Computed values

## SiH(CH3)2* fragmentation step giving SiHCH3* + CH3* on an Mo(110) slab
r²SCAN+rVV10//rev-vdW-DF2 results
remark: not checked against measurements
reaction energy relative to isolated adsorbed species, without coadsorbate interactions: -0.72 eV

## reaction Mo((CH3)3CN)2(N(CH3)2)2(NH2)* + H* → Mo((CH3)3CN)2(N(CH3)2)(NH2)* + HN(CH3)2* on Mo/N-terminated β-Mo2N(001)
RPBE//rev-vdW-DF2 results
remark: this method puts whole depositions too far uphill
reaction energy relative to isolated adsorbed species, without coadsorbate interactions: -2.26 eV

## surface step TiBr4* + SiCl3* → TiBr3* + SiBrCl3* on the silicon-terminated (111) face of C54 TiSi2
RPBE//rev-vdW-DF2 results
remark: this method puts whole depositions too far uphill
reaction energy relative to isolated adsorbed species, without coadsorbate interactions: 0.19 eV

## reaction Ti(N(CH3)2)(NH)* → Ti(N(CH3)2)N* + H* on N/Ti-terminated TiN(100)
RPBE//rev-vdW-DF2 results
remark: this method puts whole depositions too far uphill
reaction energy relative to isolated adsorbed species, without coadsorbate interactions: 0.85 eV

## *CH3C(CH3)N → *CH3C(CH2)N + *H over Ni(111)
r²SCAN+rVV10//rev-vdW-DF2 results
remark: not checked against measurements
reaction energy relative to isolated adsorbed species, without coadsorbate interactions: 0.15 eV

## a-Si3N4 with 4.3 NH2/nm² and 4.3 NH/nm², reaction N-H* + SiH3(NiPr2) → N-SiH3* + HNiPr2 (SiH3(NiPr2) = (diisopropylamino)silane), supercell area of 1.16 nm²
rev-vdW-DF2//r²SCAN+rVV10 results
remark: not checked against measurements; its edge-sharing tetrahedra may be unusually reactive; one patch of a glass that a learned potential made; the slab has a lower form
final-state energy with products adsorbed, relative to reactants at infinite separation: -0.82 eV
energy of the separated products relative to the separated reactants: -0.48 eV
product desorption energy: 0.34 eV

## Ta(CH3)2Cl2(ads) → Ta(CH3)Cl2(ads) + CH3(ads) on TaSi2(10-12) with Si termination
optB88-vdW//rev-vdW-DF2 results
remark: this method puts whole depositions too far uphill; the surface itself rearranges
reaction energy relative to isolated adsorbed species, without coadsorbate interactions: -1.23 eV

## a-SiO2 (4.1 OH/nm²), reaction [C4H12NSi]* + Ru(PhEt)(Et-chd) → [C4H12NSi]Ru(PhEt)* + Et-chd (Ru(PhEt)(Et-chd) = (1-ethyl-1,4-cyclohexadiene)(ethylbenzene)ruthenium) at a full inhibitor layer of bis(dimethylamino)dimethylsilane (bound by SiMe2(NMe2)2 + H* → SiC4H12N* + C2H7N; 2.1 per nm²), less one molecule per cell,, supercell area of 1.45 nm²
rev-vdW-DF2//r²SCAN+rVV10 results
remark: not checked against measurements; one patch of a glass that a learned potential made; the reference layer relaxed to a lower form; the slab has a lower form
energy of the separated products relative to the separated reactants: 1.51 eV

## AlOF (amorphous), ligand transfer F* + Hacac → acac* + HF, which hands acac to a top Al atom (originally bonded to 4 F and 2 O), cell area 1.39 nm²
rev-vdW-DF2//r²SCAN+rVV10 results
remark: not checked against measurements; one site of one small amorphous model; other bonds change too; the product has a lower form; the starting site has a lower form
net reaction energy including product desorption, relative to the separated reactants: 0.43 eV

## reaction TaCp(CO)4* + H* → Ta(CO)4* + CpH* on Al-terminated Al3Ta(110)
RPBE//rev-vdW-DF2 results
remark: this method puts whole depositions too far uphill
reaction energy relative to isolated adsorbed species, without coadsorbate interactions: -1.32 eV

## the reaction Ti(CH3CH(CH3)O)3* → Ti(CH3CH(CH3)O)2* + CH3CH(CH3)O* on Al-terminated Al3Ti(110)
optB88-vdW//rev-vdW-DF2 results
remark: this method puts whole depositions too far uphill
reaction energy relative to isolated adsorbed species, without coadsorbate interactions: 0.51 eV

## CH3C(CH3)(O)NC(CH3)N* fragmentation step giving CH3C(CH3)O* + CH3C(N)N* on an Cu(111) slab
rev-vdW-DF2 results
remark: not checked against measurements
reaction energy relative to isolated adsorbed species, without coadsorbate interactions: 0.98 eV

## reaction H2* → 2 H* on Al/Sc-terminated Al3Sc(111) precovered with 13.8 Al per nm², A = 1.16 nm²
r²SCAN+rVV10//rev-vdW-DF2 results
remark: not checked against measurements
reaction energy relative to isolated adsorbed species, without coadsorbate interactions: 0.08 eV

## the reaction cod* → cyclo[CCH2CH2CHCHCH2CH2CH]* + H* on Si-terminated IrSi(011) (axes b < a < c), cod: 1,5-cyclooctadiene
optB88-vdW//rev-vdW-DF2 results
remark: not checked against measurements
reaction energy relative to isolated adsorbed species, without coadsorbate interactions: 0.53 eV

## otherwise H-terminated 4H-SiC(11-20), reaction H(g) + SiH3* → SiH2* + H2(g) (abstraction by a radical) at a surface Si atom, H bonded to a neighbouring C, A = 1.07 nm² per cell
rev-vdW-DF2//r²SCAN+rVV10 results
remark: not checked against measurements
overall reaction energy, from separated reactants to separated products: -0.96 eV

## a-HfO2 (6.7 OH/nm²), reaction MoO2Cl2 → MoO2Cl* + Cl* at a full inhibitor layer of aniline (bound by aniline + OH* → C6H6N* + H2O; 4.2 per nm²), supercell area of 1.19 nm²
rev-vdW-DF2//r²SCAN+rVV10 results
remark: not checked against measurements; in the adsorbed product the ligand only bridges to the surface; one patch of a glass that a learned potential made
final-state energy with products adsorbed, relative to reactants at infinite separation: 0.57 eV

## clean GaN(11-20), reaction Mg(C5H5)2(g) → MgC5H5* + C5H5* (dissociative adsorption; MgC5H5 goes to the Ga atom and C5H5 to the N atom) at two bonded surface atoms (bare Ga and bare N), 1.14 nm² cell
RPBE//r²SCAN+rVV10 results
remark: not checked against measurements; one fragment hasn't reached its own site
product energy referenced to the separated reactants: 0.50 eV

## the reaction CCCHCC* → CHCC* + C2* on Al-terminated θ-CuAl2(001)
RPBE//rev-vdW-DF2 results
remark: not checked against measurements; the surface itself rearranges
reaction energy relative to isolated adsorbed species, without coadsorbate interactions: 0.15 eV

## reaction HMe-amd* → Me-amd* + H* on Al/Co-terminated CoAl(110), HMe-amd: N,N'-dimethylacetamidine, Me-amd: N,N'-dimethylacetamidinate
RPBE//rev-vdW-DF2 results
remark: not checked against measurements
reaction energy relative to isolated adsorbed species, without coadsorbate interactions: -0.80 eV

## the reaction H2* + Cl* → HCl* + H* on Ni/Si-terminated NiSi(111)
rev-vdW-DF2 results
remark: not checked against measurements
reaction energy relative to isolated adsorbed species, without coadsorbate interactions: 0.74 eV

## H-passivated Ge(100)-2×1 with each dimer atom bonded to one H, reaction GeCl4 → GeCl3* + Cl*, supercell area of 1.28 nm²
optB88-vdW//r²SCAN+rVV10 results
remark: not checked against measurements
final-state energy with products adsorbed, relative to reactants at infinite separation: -0.95 eV

## the reaction Ti(CH3NCH2)(N(CH3)2)Cl2* → Ti(N(CH3)2)Cl2* + CH3NCH2* on Al-terminated γ-TiAl(110)
rev-vdW-DF2 results
remark: this method puts whole depositions too far uphill
reaction energy relative to isolated adsorbed species, without coadsorbate interactions: 0.11 eV

## reaction Ir(acac)* + O* → Ir(CH3C(O)CC(CH3)O)* + OH* on Ir(111), acac: acetylacetonate
r²SCAN+rVV10//rev-vdW-DF2 results
remark: this method puts whole depositions too far uphill
reaction energy relative to isolated adsorbed species, without coadsorbate interactions: 0.04 eV

## HCl* → Cl* + H* on Si-terminated Mo3Si(110)
rev-vdW-DF2 results
remark: not checked against measurements
reaction energy relative to isolated adsorbed species, without coadsorbate interactions: -0.87 eV

## FSG dielectric (SiOF) with [F] = 7 at.% (Si36F8O68), reaction Si-O + NH3 → Si-NH2 + H-O of one molecule with one Si-O bond, single typical site: bond length 1.62 Å, Si under attack with 4 O neighbors, departing O with 2 Si neighbors and a bond angle of 150°
PBE0-D3(BJ) on r²SCAN+rVV10 geometries results
remark: the same calculation in r2SCAN+rVV10 missed its lab check on reaction energies; the glass is a bond-switching model
ΔEr with respect to the isolated gas molecule and the empty glass host (exothermic if < 0): 0.75 eV

## the reaction CoCl2* → CoCl* + Cl* on Co/Si-terminated CoSi(100)
r²SCAN+rVV10//rev-vdW-DF2 results
remark: this method puts whole depositions too far uphill; the energy of spin polarization is rev-vdW-DF2's; the slab's lower magnetic state isn't used
reaction energy relative to isolated adsorbed species, without coadsorbate interactions: 0.59 eV

## a-Ta2O5 (4.7 OH/nm²), reaction O-H* + MoO2Cl2 → O-MoO2Cl* + HCl at a full inhibitor layer of trimethoxy(propyl)silane (bound by Si(nPr)(OMe)3 + H* → SiC5H13O2* + CH4O; 1.6 per nm²), less one molecule per cell,, supercell area of 1.27 nm²
ωB97M-V//r²SCAN+rVV10 results
remark: not checked against measurements; one patch of a glass that a learned potential made; the slab has a lower form
energy of the separated products relative to the separated reactants: -0.14 eV

## H2O(a) + I(a) → HI(a) + OH(a) on NiSi2(111) (Si-terminated)
rev-vdW-DF2 results
remark: not checked against measurements
reaction energy relative to isolated adsorbed species, without coadsorbate interactions: 0.23 eV

## bare (111) face of platinum, reaction [C4H9S]* + MoO2Cl2 → Cl* + [C4H9S]MoO2Cl at a full inhibitor layer of butanethiol (bound by BuSH → C4H9S* + ½ H2; 5.4 per nm²), supercell area of 1.67 nm²
r²SCAN+rVV10 results
remark: not checked against measurements
energy of the separated products relative to the separated reactants: 1.11 eV

## bare Ru(0001), reaction RuCp2 → C10H9Ru* + H* (by C-H scission; RuCp2 = bis(cyclopentadienyl)ruthenium) at a full inhibitor layer of bis(dimethylamino)dimethylsilane (bound by SiMe2(NMe2)2 → SiC6H17N2* + ½ H2; 1.9 per nm²), 1.57 nm² cell
r²SCAN+rVV10 results
remark: not checked against measurements; the inhibitors move aside, over an unknown barrier
final-state energy with products adsorbed, relative to reactants at infinite separation: -0.12 eV

## otherwise H-covered Si(001)-2×1, reaction SnCl4(g) → SnCl3* + Cl* (dissociative adsorption) at the two atoms of one dimer (bare Ge and bare Ge), 2.36 nm² cell
r²SCAN+rVV10 results
remark: not checked against measurements
product energy referenced to the separated reactants: -2.66 eV

## *CH2C(CH)OH → *CH2C(CH)O + *H over Rh(111)
r²SCAN+rVV10//rev-vdW-DF2 results
remark: not checked against measurements; the slab's lower magnetic state isn't used
reaction energy relative to isolated adsorbed species, without coadsorbate interactions: 0.00 eV